Computed values

Task: estimate the RPBE result for an interstitial O atom at the asymmetric 53° (12 -10 -2 3)/(-4 -6 10 13) GB in hcp Ru (MLFF-screened site, rank 30 out of 161 counting from the most stable, areal solute concentration 0.77 atoms/nm²) (remark: not checked against measurements).
Answer: E_seg relative to the most stable site in bulk Ru (negative if bound) -1.65 eV